Calculated properties

DFT-PBEsol predicts that the Pt interstitial in Ge (neutral) (remark: from a small supercell, whose images affect the defect strongly) has a Pt–Ge distance to the 6 nearest Ge neighbors of 2.51 angstrom.